First-principles data

| crystal | symmetry | system | method | remark | result |
|---|---|---|---|---|---|
| BaMnOP2Ti | Pmmm | at the lattice parameters of BaTiMnAs2O | DFT-HSE06 | doubtful; without LO-TO splitting | highest optical phonon frequency at Γ 511 cm⁻¹ |
| Ba2O6RhV | Fm-3m | - | DFT-r2SCAN | - | lowest zone-center optical phonon frequency (negative if imaginary) 134.4 cm⁻¹; lattice thermal conductivity at 300 K, averaged over x, y and z 6.560 W/(m·K); mean phonon thermal conductivity κ_ph at 300 K, excluding phonon-isotope scattering 6.580 W/(m·K) |